Computed values

## INT2 for Ga–As cleavage by HF in the GaAs cluster model Ga(OH)2(H2O)-AsH2 in aqueous solution, 1 further explicit water, etchant at 1 mol/L, a path on which the metal first binds the new group; at this point: with the bond whole and a new group other than water on the metal
B3LYP-D4/C-PCM results
r(Ga–As_leaving): 2.480 Å
Ga–F distance to the incoming group: 1.832 Å
∠(new ligand–central atom–leaving group): 105 °